RbCoZrS3 in P21/m was studied in HSE06, where its computed band gap equals 1.05 eV.

Within HSE06, Zn2WO4 in C2/c is found to have a computed band gap of 1.88 eV.

Within r2SCAN, Ni7GaSb2As2 in I4/mmm is found to have a computed band gap of 0.00 eV.

Within r2SCAN, Sc2Pd8P in Immm is found to have a computed band gap of 0.00 eV.

Within r2SCAN+U+rVV10, CsTl2CrCl6 in P21/c is found to have a computed band gap of 2.24 eV.

Within HSE06, Tl3Er2TmTe6 in C2/m (remark: 4f levels left out) is found to have a computed band gap of 0.96 eV.

KNa2Mg2H7 in I4/mmm was studied in HSE06, where its computed band gap equals 4.38 eV.

Ba3AgZn2 in P4/mmm was studied in r2SCAN, where its computed band gap equals 0.00 eV.

FeSn(PO4)2 in P21/m was studied in HSE06, where its computed band gap equals 2.25 eV.

Within GW (G0W0@r2SCAN), MgCd3Te4 in I-42m is found to have a computed band gap of 2.36 eV.

La6PtGa2 in P-62m was studied in r2SCAN, where its computed band gap equals 0.00 eV.

Fr2PdS2 in Immm was studied in HSE06, where its computed band gap equals 2.09 eV.